| Compound | System | Theory | Remark | ¹⁷O isotropic hyperfine coupling constant [MHz] | ¹⁷O hyperfine tensor eigenvalue closest to zero [MHz] | ¹⁷O hyperfine tensor eigenvalue of second-largest magnitude [MHz] | Largest-magnitude principal component of the oxygen-17 hyperfine interaction [MHz] |
|---|---|---|---|---|---|---|---|
| InGaZnO4 in the amorphous phase | O atom (neighbours Ga at 1.82 Å (which has 3 O), Ga at 1.96 Å (5 O), In at 2.14 Å (6 O); 3.2 Å from the defect) at an O vacancy (charge +1; the missing O was bonded to 2 In and 1 Ga; nearest metals Ga at 1.9 Å, In at 2.1 Å, In at 3.0 Å, Ga at 3.7 Å and Ga at 3.7 Å) | HSE06 on r²SCAN geometries | not checked against measurements; a learned potential made the glass; it may ionize in a larger cell; this form is never the stable one in HSE06 | -39.9 | -32.7 | -32.9 | -54.2 |